monoclinic Zr-Ti-Co-Pb compound ZrTi3Co2Pb2 (Pm)
functional: r²SCAN
⟨d⟩ from the Pb site to its 9 NNs: 2.898 Å